First-principles data

Zr3Pt2PdZn3 (space group P-62m) was studied in LDA, where its density of states within about 0.2 eV of the Fermi level equals 0.661 states/eV per atom.